First-principles data

crystal  space group  functional  result
Ba₄BiAsO  I4mm  r2SCAN+rVV10  mean phonon frequency (Ba) 78 cm-1; mean phonon frequency (Bi) 62 cm-1; mean phonon frequency (As) 102 cm-1; mean phonon frequency (O) 281 cm-1
holmium aluminate perovskite  -  r²SCAN  mean phonon frequency (Ho) 140 cm-1; mean phonon frequency (Al) 435 cm-1; mean phonon frequency (O) 478 cm-1
YSc₂AlS₆  R3  r²SCAN  mean phonon frequency (Y) 145 cm-1; mean phonon frequency (Sc) 208 cm-1; mean phonon frequency (Al) 240 cm-1; mean phonon frequency (S) 234 cm-1
PdPtS₂  Pmmm  r²SCAN  mean phonon frequency 243 cm-1; Debye temperature of the mean phonon frequency 465 K; widest phonon gap 72 cm-1; zero point energy 45.1 meV/atom; isochoric specific heat at 298 K 0.238 J/(g K)
α-Na₂MgPb  -  r²SCAN  mean phonon frequency (Na) 129 cm-1; mean phonon frequency (Mg) 179 cm-1; mean phonon frequency (Pb) 64 cm-1
alumina (Al₂O₃)  C2/m  r²SCAN  mean phonon frequency (Al) 447 cm-1; mean phonon frequency (O) 534 cm-1
Mg₄Sb₂O₉  P3̄c1  r²SCAN  mean phonon frequency (Mg) 329 cm-1; mean phonon frequency (Sb) 240 cm-1; mean phonon frequency (O) 472 cm-1
LaPtO₃  Pbcm  r²SCAN  mean phonon frequency (La) 119 cm-1; mean phonon frequency (Pt) 153 cm-1; mean phonon frequency (O) 403 cm-1
NiMnS₄  C2/m  r2SCAN+rVV10  mean phonon frequency 250 cm-1; Debye temperature of the mean phonon frequency 480 K; widest phonon gap 11 cm-1; zero point energy 46.5 meV/atom; isochoric specific heat at 298 K 0.542 J/(g K)
Sn₃Ge  P4̄m2  r²SCAN  mean phonon frequency 134 cm-1; Debye temperature of the mean phonon frequency 258 K; widest phonon gap 0 cm-1; zero point energy 25.0 meV/atom; isochoric specific heat at 298 K 0.223 J/(g K)
Ag₃PdF₆  P2₁/c  r²SCAN  mean phonon frequency (Ag) 84 cm-1; mean phonon frequency (Pd) 212 cm-1; mean phonon frequency (F) 237 cm-1
CaIrO3-type NaCoF₃  -  r2SCAN+U  mean phonon frequency (Na) 184 cm-1; mean phonon frequency (Co) 222 cm-1; mean phonon frequency (F) 279 cm-1